{"compound": "low-density a-InGaZnO4 model with ρ = 5.24 g·cm⁻³", "system": "9 O atoms (those within 4 Å of the defect) at interstitial H (charge -1; as H on metal; nearest metals Zn at 1.7 Å, Zn at 1.8 Å, Zn at 3.5 Å, Ga at 3.6 Å and In at 3.7 Å)", "method": "r2SCAN", "remark": "not checked against measurements; a learned potential made the glass; usually not the lowest form at this charge; includes a lasting rearrangement of the glass; without the cell's charged background, about 0.2 eV higher per unit of positive charge", "mean initial-state O 1s core-level shift (CLS) in binding energy vs. the same atoms without the defect [eV]": -0.26}